| formula | space group | case | method | density of electronic states g(E) within roughly 0.4 eV on either side of the Fermi level [states/eV per atom] |
|---|---|---|---|---|
| TaV2Si6 | C222 | neutral tantalum monovacancy (v_Ta), 36-atom supercell | r²SCAN | 0.365 |